Calculated properties

- W3S8O in #65, at 6 GPa: MACE-MPA-0 (machine-learned potential) (remark: without LO-TO splitting) highest Γ-point phonon frequency 512 cm⁻¹
- Hf2GaGe3 in #166: r2SCAN formation energy from the elements 0.05 eV/atom
- Y3IrCu2Al3 in #189: r2SCAN atomic volume 19.3 Å^3/atom
- Ba2PbSnO6 in #12: PBEsol Debye temperature from elastic wave velocities 320.0 K
- Mg2Cd4S3Se3 in #156: PBEsol wavenumber of the lowest-lying optical phonon at the Brillouin zone centre (negative if imaginary) 23.41 cm⁻¹
- Ga3AlN2P2 in #156: PET-OMat-S (machine-learned potential) wavenumber of the lowest-lying optical phonon at the Brillouin zone centre (negative if imaginary) 62.61 cm⁻¹
- Mo2CP in #194: LAK formation energy from the elements -0.13 eV/atom
- Hf3VC4 in #221: LAK atomic volume 11.9 Å^3/atom